First-principles data

| Compound | Symmetry | System | Method | Remark | Result |
|---|---|---|---|---|---|
| zinc-blende gallium monoarsenide | F-43m | complex of a gallium-on-arsenic antisite and a carbon substitutional on arsenic (GaAs–CAs), defect charge of -1 | r²SCAN | - | Bader atomic charge at a single Ga site (distance to defect centre: 1.4 Å) 0.71 e; Bader atomic charge at a single Ga site (distance to defect centre: 2.1 Å) 0.00 e; q_Bader(Ga) averaged over 2 atoms 2.9 Å from the defect center 0.82 e; q_Bader(Ga) averaged over 2 atoms 3.0 Å from the defect center 0.44 e; q_Bader(As) averaged over 2 atoms 3.4 Å from the defect center -0.68 e; Bader atomic charge at a single Ga site (distance to defect centre: 4.0 Å) 0.80 e |
| wet hydrolysis step breaking the Si–C bond of Si(OH)3–CH2F, a low-k film cluster model with or without prior plasma exposure | - | extra explicit H2O: 3, medium: pure water, mechanism: associative | PBE0-D3(BJ)/SMD//B3LYP-D4 | this method missed its lab check; the change with temperature is unreliable | log10 of the pseudo-first-order Eyring rate constant per bond in s⁻¹ at 80 °C in pure water -14.6; log10 of the pseudo-first-order Eyring rate constant per bond in s⁻¹ at 160 °C in pure water -11.3 |
| a-HfO2 between two TaN(001) contacts (4.8 extra O/nm²) | - | interstitial H (1.8 Å into the amorphous HfO2 from the electrode's outer plane; nearest its centre are H at 0.0 Å, Ta at 1.8 Å and Hf at 2.0 Å) in a stack | PBEsol on r2SCAN geometries | atoms' shifts narrowly missed their lab check; one small model of the interface; the stack has a lower, rebuilt form | O 1s ΔBE due to the defect (initial state, single atom, r = 2.4 Å from the defect centre) -0.13 eV; O 1s ΔBE due to the defect (initial state, single atom, r = 2.6 Å from the defect centre) 0.00 eV; Ta 4f ΔBE due to the defect (initial state, single atom, r = 2.8 Å from the defect centre) 0.06 eV; N 1s ΔBE due to the defect (initial state, single atom, r = 2.8 Å from the defect centre) -0.05 eV; Hf 4f ΔBE due to the defect (initial state, single atom, r = 3.0 Å from the defect centre) -0.11 eV; Ta 4f ΔBE due to the defect (initial state, single atom, r = 3.4 Å from the defect centre) -0.04 eV |
| α-Al2O3 | R-3c | Bi on Al's site, neutral | PBEsol (partly with r2SCAN force constants) + T-matrix | not checked against measurements | frequency of the lowest phonon-scattering resonance, sharp or broad, determined from scattering phase shifts 2.7 THz |
| amorphous Ga-Zn-O with Ga:Zn = 2:1 | - | O atom (bonded to 3 Ga; 2.63 Å from the defect) at an O vacancy holding two H (charge 0; as two H on metals; the missing O was bonded to 2 Ga and 1 Zn; nearest metals Ga at 1.7 Å, Zn at 1.8 Å, Ga at 2.1 Å, Ga at 3.0 Å and Ga at 3.3 Å) | LAK on r2SCAN geometries | such values missed their lab check; a learned potential made the glass | ¹⁷O quadrupole coupling C_Q (eQV_zz/h) 5.03 MHz |
| 4H-SiC (P63mc) with S on 1.56% of the C sites (7.6×10²⁰ cm⁻³) | - | periodic array of neutral dopants, site beside 4 Si (hexagonal), at the undoped r2SCAN lattice, site symmetry m, no spin-orbit coupling | LAK on r2SCAN geometries | not checked against measurements; another form is close in energy, and other methods may prefer it; one dopant per cell can't show mixed charge states | host-band free-carrier count per dopant 0.00 |
| one Pb atom on free-standing monolayer GaSe with one Se vacancy in the upper face | - | - | rev-vdW-DF2 on r2SCAN+rVV10 geometries | not checked against measurements; from below, a trap on the path costs more to leave; assumes that the spin changes freely | activation energy for passing through the sheet from above, starting from the landing site 1.99 eV; energy barrier for penetration through the sheet from below, measured from the landing site 0.85 eV |
| hexagonal 2H-WS2 (P63/mmc) with S sites 2.08% occupied by Te (7.7×10²⁰ dopants/cm³) | - | non-SOC calculation, bulk layered phase, ordered array of charge-neutral dopants, undoped lattice constants from r2SCAN+rVV10 | LAK on r2SCAN+rVV10 geometries | not checked against measurements | host-band free-carrier count per dopant 0.00 |
| aqueous SiF3-N(CH3)SiH3 + HF reaction (Si–N cleavage, SiCN cluster model) | - | associative attack at 1 molar etchant, with 3 more water molecules included explicitly | LC-ωPBE-D3(BJ)/SMD//B3LYP-D4 | this method missed its lab check | ΔGRC relative to isolated reactants (T = 25 °C) 31.6 kJ mol⁻¹; G(TS1) − G(separated reactants) for Si–F bond formation with H transfer at 25 °C 35.8 kJ mol⁻¹; ΔG for forming the first intermediate, an adduct, from the separate reactants at 25 °C 8.5 kJ mol⁻¹; relative free energy at 25 °C of the adduct formed as the second intermediate, with the sum of the isolated reactants set to zero -25.2 kJ mol⁻¹; TS3 free energy referenced to the free reactants (Si-O bond making, 25 °C) -10.8 kJ mol⁻¹; relative free energy ΔG of the adduct INT3 at 25 °C with the separated reactants as reference -53.1 kJ mol⁻¹ |
| a-SiO2 surface at a coverage of 4.1 OH/nm² | - | band of the antisymmetric Si-O stretch of O bonded to two Si (one mode per cell) at the reacting site before the step O-H* + O-SiH3* → (O)2SiH2* + H2 (earlier: SiH3(NiPr2) binds at O-H and loses NiPr2 as HNiPr2), cell covering 1.5 square nanometres | rev-vdW-DF2 | one small patch, and a learned potential made the glass | average length of the stretching bonds 1.654 Å |
| AlN with dual cation substitution by Li (2.08%) and Ti (4.17%) in the layered-hexagonal (h-BN-type) phase, layers held planar | - | zero stress, one Al45Ti2LiN48 special quasirandom structure (SQS) | PBEsol | the same calculation in HSE06 missed its lab check | calculated bandgap energy (counting any defect levels) 1.9 eV |
| divanadium nitride | P-31m | zirconium substitutional on vanadium (Zr_V), rich limits from the elemental reference phases or the onset of spontaneous vacancy formation, neglecting secondary compound phases | RPBE on r2SCAN geometries | not checked against measurements | defect formation energy of dissolved Zr, V-rich chemical potentials, bulk Zr reference 0.50 eV; defect formation energy of dissolved Zr, N-rich chemical potentials, bulk Zr reference -0.77 eV |